Simulation summary

Within a calculation of effective masses (r²SCAN on HSE06's structure, without spin-orbit coupling), HfLiON (Pmmn) is found to have a distance from the holes' edge to the other spin's of 0.00 eV and a mean mass of the heavier carrier in r2SCAN of 0.41 mₑ.
LaCsO2 (P63/mmc) was studied in a calculation of effective masses (r²SCAN on HSE06's structure, without spin-orbit coupling), where its distance from the holes' edge to the other spin's equals 0.00 eV.
RhTe6I3 (R-3c) was studied in r²SCAN+D4, where its distance from the holes' edge to the other spin's equals 0.00 eV.
wurtz-stannite HgCu2SiS4 was studied in a calculation of effective masses (r²SCAN on HSE06's structure, without spin-orbit coupling), where its distance from the holes' edge to the other spin's equals 0.00 eV and its mean mass of the heavier carrier in r2SCAN equals 1.19 mₑ.
AlInSe3 (Cmc21) was studied in a calculation of effective masses (r²SCAN on HSE06+D3's structure, without spin-orbit coupling), where its distance from the holes' edge to the other spin's equals 0.00 eV.
Within a calculation of effective masses (r²SCAN on HSE06's structure, without spin-orbit coupling), AlTlLi2S4 (I-4) is found to have a distance from the holes' edge to the other spin's of 0.00 eV.
Within a calculation of effective masses (r²SCAN on PBE0's structure, without spin-orbit coupling), ZnMg2TeO6 (P1) is found to have a distance from the holes' edge to the other spin's of 0.00 eV.
cadmium tetraiodomercurate (C2/m) was studied in a calculation of effective masses (r²SCAN on HSE06+D3's structure, without spin-orbit coupling), where its distance from the holes' edge to the other spin's equals 0.00 eV.
Within a calculation of effective masses (r²SCAN on HSE06's structure, without spin-orbit coupling), LiNbO3-type ZnSnO3 (R3c) is found to have a distance from the holes' edge to the other spin's of 0.00 eV.
Ba3NaSbO6 (R-3c) was studied in a calculation of effective masses (r²SCAN on HSE06's structure, without spin-orbit coupling), where its distance from the holes' edge to the other spin's equals 0.00 eV.
Ba7HfSn6O21 (P4/mmm) was studied in a calculation of effective masses (r²SCAN on HSE06's structure, without spin-orbit coupling), where its distance from the holes' edge to the other spin's equals 0.00 eV.
Within a calculation of effective masses (r²SCAN on HSE06's structure, without spin-orbit coupling), 2H-YCuO2 (P63/mmc) is found to have a distance from the holes' edge to the other spin's of 0.00 eV.
ScCuSrSe3 (Cmcm) was studied in a calculation of effective masses (r²SCAN on HSE06's structure, without spin-orbit coupling), where its distance from the holes' edge to the other spin's equals 0.00 eV and its mean mass of the heavier carrier in r2SCAN equals 0.78 mₑ.
Mg6SbAsN2 (P4/mmm) was studied in a calculation of effective masses (r²SCAN on HSE06's structure, without spin-orbit coupling), where its distance from the holes' edge to the other spin's equals 0.00 eV and its mean mass of the heavier carrier in r2SCAN equals 0.42 mₑ.
Within a calculation of effective masses (r²SCAN on HSE06's structure, without spin-orbit coupling), InRhRb2H6 (Fm-3m) is found to have a distance from the holes' edge to the other spin's of 0.00 eV and a mean mass of the heavier carrier in r2SCAN of 0.36 mₑ.
cadmium metagermanate ilmenite was studied in a calculation of effective masses (r²SCAN on HSE06's structure, without spin-orbit coupling), where its distance from the holes' edge to the other spin's equals 0.00 eV.